r2SCAN+rVV10 run on α-cristobalite SiO2(101) surface with 4.9 single silanol groups/nm², reaction O-H* + ScCp3 → O-Sc(C5H5)2* + CpH (first ligand exchange), simulation cell of area 1.63 nm² finished: slab HOMO energy vs. vacuum before reaction = -8.31 eV, E_LUMO − E_vac of the slab before reaction = -1.60 eV, highest occupied level of the slab relative to the vacuum level after the reaction and removal of any gaseous product = -5.64 eV, E_LUMO of the reacted slab vs. vacuum (any gas-phase product removed) = -2.33 eV
r2SCAN ΔSCF on r2SCAN+rVV10 geometries run on hydroxylated m-HfO2(-111) with terminal and bridging OH coverages of 2.3 and 2.3 nm⁻², Cl atom (bonded to Si, and to Hf of the surface; Cl-Si 2.14 Å, Cl-surface Hf 2.96 Å) of intact adsorbed SiMeCl3, adsorbed at a surface density of 0.76 × 10¹⁴ per cm² (remark: its lab check passed, but had no case like this; at best metastable, as a reacted form is lower) finished: Cl 2p3/2 binding energy (referenced to the vacuum level of the adsorbate-free surface, calibrated to one measured line) = 204.93 eV
HSE06 ΔSCF on r2SCAN geometries run on monoclinic zirconium(IV) oxide, nearest-neighbor La_Zr–F_i pair, charge -2, atom: O with 3 Zr at 2.01 to 2.89 Å, 1 La at 2.37 Å, 1 F at 2.40 Å and 1 O at 2.41 Å, 2.4 Å from the defect (remark: such values missed their lab check) finished: O 1s core-level shift relative to the same site in the perfect crystal = -0.99 eV, ΔE_B(O 1s) relative to the perfect-crystal O site average = -1.24 eV
HSE06 on r2SCAN geometries run on amorphous phase of In-Ga-Zn-O with 2:1:2 cation stoichiometry, Ga atom (bonded to 5 O; 3.57 Å from the defect) at an O vacancy holding one H (charge +1; as H on metal; the missing O was bonded to 2 In and 1 Ga; nearest metals In at 2.0 Å, Ga at 2.0 Å, In at 2.1 Å, Ga at 3.2 Å and Zn at 3.6 Å) (remark: such values missed their lab check; a learned potential made the glass; includes a lasting rearrangement of the glass; the sign means little, as η is near 1) finished: ⁷¹Ga NMR quadrupolar coupling parameter C_Q = -17.2 MHz